Simulation summary

DFT (r2SCAN) gives Sn3ZnPb4Se4Te4 [C2/m, #12] (remark: doubtful: the cell and its end members may not have kept one structure) an energy of mixing from PbSnSeTe and PbZnSeTe in the P2/m structure of 20.99 meV/atom.
DFT (PBEsol) predicts that SnZnPb2Se2Te2 [P-1, #2] (remark: doubtful: the cell and its end members may not have kept one structure) has an energy of mixing from PbSnSeTe and PbZnSeTe in the P2/m structure of 23.55 meV/atom.